First-principles data

Task: estimate the LDA result for Zr₂TiNbN₄ [#156].
Answer: energy of formation -1.94 eV per atom

Task: estimate the rVV10 result for PbHgS₂ [#38].
Answer: energy of formation -0.30 eV per atom

Q: What does LDA give for GaAlWO₆ [#163] (remark: doubtful: it includes the strain energy of another functional's geometry)?
A: The energy of formation is -2.64 eV per atom.

Q: What does r2SCAN give for RbAuSeTe2 [C2/c]?
A: The energy of formation is -0.50 eV per atom.

Task: estimate the r²SCAN-L result for HfZr₂C₂ [#166] (remark: doubtful: it includes the strain energy of another functional's geometry).
Answer: energy of formation -0.88 eV per atom

Q: What does PBEsol give for BaSn₃O₄ [#190]?
A: The energy of formation is -1.76 eV per atom.

Q: What does r2SCAN give for Ba4PtPd [C2/m]?
A: The energy of formation is -0.59 eV per atom.

In the lab, KAlO2 (Pbca) shows a formation enthalpy of -1141 kJ/mol (298 K).
Task: estimate the PBEsol result for KAlO2 [C2].
Answer: energy of formation -2.43 eV per atom

Task: estimate the r2SCAN result for SrPb2S3 [P-3m1].
Answer: energy of formation -1.26 eV per atom

Q: What does HSE06 give for In₂GaAlAs₄ [#160]?
A: The energy of formation is -0.43 eV per atom.

Q: What does PBEsol give for PdTeSe [#31]?
A: The energy of formation is -0.30 eV per atom.

Q: What does SevenNet-0 (machine-learned potential) give for TaTi₄CN₄ [#156]?
A: The energy of formation is -1.24 eV per atom.

Task: estimate the r2SCAN result for WTiSiGe [Pmm2].
Answer: energy of formation -0.18 eV per atom

Q: What does SevenNet-0 (machine-learned potential) give for Ag₂Ga₂SeSTe₂ [#1]?
A: The energy of formation is -0.38 eV per atom.

Q: What does SCAN give for Sc3N2 [R-3m] (remark: doubtful: it includes the strain energy of another functional's geometry)?
A: The energy of formation is -1.76 eV per atom.

Q: What does r2SCAN give for In4AlN4As [Imm2]?
A: The energy of formation is -0.19 eV per atom.

Task: estimate the HSE06 result for TiGa [#38].
Answer: energy of formation -0.44 eV per atom

Task: estimate the TM result for NbHfCN [#160].
Answer: energy of formation -1.25 eV per atom

Task: estimate the BEEF-vdW result for SrAu₂AgGe [#44].
Answer: energy of formation -0.41 eV per atom

Task: estimate the PBEsol result for LiCaSeCl [R3m].
Answer: energy of formation -1.69 eV per atom

Task: estimate the SevenNet-0 (machine-learned potential) result for Sr₂CaRuO₆ [#87].
Answer: energy of formation -2.21 eV per atom

Task: estimate the r2SCAN result for AgSc₂In [#47].
Answer: energy of formation -0.44 eV per atom

Q: What does r2SCAN give for Zr3As2O3 [Cmcm]?
A: The energy of formation is -2.22 eV per atom.

When SrF2 (Fm-3m) is measured, the formation enthalpy is -1215 kJ/mol (298 K).
Task: estimate the HSE06 result for cubic SrF₂ [#225].
Answer: energy of formation -4.09 eV per atom